Computed values

Formula, Space group, Method, min. optical phonon freq. at Γ (imag. as negative) [cm^-1]
wurtzite magnesium telluride, "P6_3mc, #186", PET-MAD-S 1.6+D3(BJ) (machine-learned potential), 39.87